[DFT (LDA)] L12 NbRu3 (space group Pm-3m, #221), point defect Hf(Ru), 1-in-24 replacement: mean density of states in a window of roughly ±0.4 eV centred on E_F = 1.081 states/eV per atom
[HISS+SOC] monoclinic KMgAuSe2 (space group P2/c, #13), neutral point defect O(i), 30-atom supercell: computed largest gap near E_F = 3.179 eV, computed gap between the highest occupied and lowest unoccupied levels = 3.179 eV
[DFT-r2SCAN] tetragonal HfMoGa6 (space group P4/mmm, #123), point defect Ti(Hf), 1-in-4 replacement: energy of substitution = -0.03 eV
[DFT-HSE06] monoclinic Ir2As2TeSe (space group P21, #4): formation energy per atom = -0.68 eV/atom
[DFT-HSE06] GaAl3N2P2 (space group Cm), (010) surface, 5.2 Å film: conduction band minimum below the vacuum level = 3.53 eV
[SOGGA] rhombohedral In4GaAlN6 (space group R3, #146), point defect O(N) (next to 4 In), 1-in-12 replacement (remark: doubtful: it includes the strain energy of another functional's geometry): energy of substitution = -2.09 eV
[DFT-PBEsol] rhombohedral Sc4Ir3 (space group R-3m, #166), point defect La(Sc) (7-fold site), 1-in-16 replacement: mean density of states in a window of roughly ±0.4 eV centred on E_F = 0.474 states/eV per atom
[DFT-HSE06] rhombohedral Ga4Al3Sb7 (space group R3, #146), point defect Ge(Ga) (site 2 of 2), 1-in-8 replacement: energy of substitution = 1.52 eV
[optPBE-vdW] tetragonal LaCrCl2F4 (space group I4/mmm, #139): formation energy per atom = -2.97 eV/atom
[DFT-HSE06] orthorhombic CuCoNiS4 (space group Imma, #74): mean density of states in a window of roughly ±0.4 eV centred on E_F = 0.131 states/eV per atom
[DFT-PBEsol] rhombohedral Ti2GaC (space group R-3m, #166), (11-20) surface, thickness t = 9.1 Å: surface energy per unit area = 2.65 J m⁻²
[HSE06+D3(BJ)] orthorhombic WMo3S6Se2 (space group Imm2, #44), neutral point defect V(Se), relative to the pure elements, supercell of 24 atoms (remark: doubtful: it includes the strain energy of another functional's geometry): formation energy = 3.65 eV
[WC] Cu2MoCl6, neutral point defect V(Cl) in a sheet, relative to the pure elements, supercell of 36 atoms (remark: doubtful: it includes the strain energy of another functional's geometry): formation energy = 2.14 eV
[DFT-PBEsol] tetragonal LaPd4Ge2 (space group P42/mnm, #136), point defect Sn(Ge), 1-in-8 replacement: energy of substitution = 0.38 eV
[DFT-r2SCAN] Sr2IrRh4Sb3 (space group P-4m2), neutral Ir-on-Sb antisite (4-fold site), 30-atom cell: mean density of states in a window of roughly ±0.4 eV centred on E_F = 0.745 states/eV per atom
[DFT-HSE06] rhombohedral Zr2GaN (space group R3m, #160), (11-20) surface, thickness t = 4.8 Å: vacuum work function = 3.33 eV
[optB88-vdW] orthorhombic ZnGeSbP (space group I212121, #24): volume per atom = 25.3 Å³/atom
[PBEsol+DMFT] HfFe6Sn6 (space group P6/mmm), (10-11) surface, 4.1 Å film (remark: not the ground state): maximum long-time d-shell magnetic moment in the paramagnetic phase = 2.082 μ_B, largest instantaneous d-shell magnetic moment = 2.489 μ_B
[DFT-HSE06] tetragonal La2AsSb (space group P4/mmm, #123), (110) surface, thickness t = 9.4 Å: mean density of states in a window of roughly ±0.2 eV centred on E_F = 0.046 states/eV per atom
[DFT-r2SCAN] rhombohedral Pb3SnO6 (space group R-3, #148), point defect In(Pb) (site 1 of 2), 8.33% In-doped: highest spin moment of any atom = 0.041 μ_B
[DFT-HSE06] monoclinic Ag2Cu7 (space group C2/m, #12), (100) surface, thickness t = 5.2 Å (remark: doubtful: it includes the strain energy of another functional's geometry): surface energy per unit area = 1.16 J m⁻²
[B1WC] rhombohedral Ba2AuN (space group R-3m, #166), point defect Ge(N), 1-in-13 replacement: net spin magnetisation per cell = 1 μ_B, highest spin moment of any atom = 0.233 μ_B
[HISS] tetragonal ZrMn2B2 (space group I4/mmm, #139), (100) surface, thickness t = 8.4 Å (remark: doubtful: it includes the strain energy of another functional's geometry): surface energy per unit area = 1.78 J m⁻²
[r2SCAN+rVV10] tetragonal Sc2CoGa (space group P4/mmm, #123), neutral point defect V(Ga), 32-atom supercell: mean density of states in a window of roughly ±0.4 eV centred on E_F = 0.459 states/eV per atom, spin polarization around the Fermi energy = 18.33 %, net spin magnetisation per cell = 5.829 μ_B, highest spin moment of any atom = 1.523 μ_B